Calculated properties

## MgBe3S3Se [Pmm2]
WC results
harmonic average of the effective mass of holes over crystal directions: 0.565 m_0

## NaIn2Cl3 [Immm, orthorhombic]
LDA results
remark: doubtful
harmonic average of the effective mass of holes over crystal directions: 0.580 m_0

## C16H4F6P2Se2 [P-1, triclinic]
rVV10 results
harmonic average of the effective mass of holes over crystal directions: 2.321 m_0

## C8H10N14O4 [P-1, triclinic], +1% isotropic strain within the (001) plane
rVV10 results
harmonic average of the effective mass of holes over crystal directions: 2.206 m_0
energy relative to the unstrained structure: 0.197 meV per atom
avg. in-plane stress (+ = tension): 0.295 GPa

## K3Na2Br5 [I4/mmm], on the lattice of K3In2Br5
rSCAN results
harmonic average of the effective mass of holes over crystal directions: 1.724 m_0

## PbZn3SSe3 [Pmm2, orthorhombic], +0.5% [010] uniaxial strain
r²SCAN results
remark: doubtful
harmonic average of the effective mass of holes over crystal directions: 0.483 m_0

## CCl3F3Si [C2/m]
r2SCAN+SOC results
remark: doubtful
harmonic average of the effective mass of holes over crystal directions: 3.330 m_0

## BNH5Br [Cmc21, orthorhombic]
LDA results
remark: doubtful
harmonic average of the effective mass of holes over crystal directions: 1.468 m_0